Computed values

With PET-MAD-S 1.6 (machine-learned potential), we obtain for ZrMo2NbN4 (Cmmm) (remark: without LO-TO splitting) a highest zone-center phonon of 520 cm⁻¹.
Calculations on a freestanding sheet of ZrSnS2Se2 (+2.4% equibiaxial in-plane strain) with GGA-PBE yield a density of states within about 0.2 eV of the Fermi level of 0.173 states/eV per atom, an energy relative to the unstrained cell of 10.09 meV/atom and a mean in-plane stress, positive in tension of 1.597 N/m.
Calculations on PbMn2GeO6 (P4mm) with GGA-PBEsol (remark: doubtful) yield a density of states within about 0.2 eV of the Fermi level of 0.160 states/eV per atom and a spin polarisation near the Fermi level of 83.97 %.
Calculations on VHfTaS6 (P3m1) with PBE+D3(BJ) yield a calculated band gap of 0.00 eV.
Calculations on Al4Sb3Bi (P-4m2) with PBE+D4 yield a volume of 30.0 Å³ per atom.
Calculations on GeGa2Se2Te2 (I-4m2) with r²SCAN yield a density of 5.996 g/cm³, a mean distance to the nearest neighbour of 2.694 Å, a lattice constant a of 5.551 Å, a lattice constant c of 11.24 Å and a mean distance from the Ga site to its 6 nearest neighbours of 2.746 Å.
Calculations on Cs2AuInI6 (P4/mmm) with r²SCAN yield a formation energy of -1.10 eV per atom.
With MACE-MPA-0+D3(BJ) (machine-learned potential), we obtain for ordered Al1.5Ga0.5Se3 (R3) a bulk modulus of 77 GPa.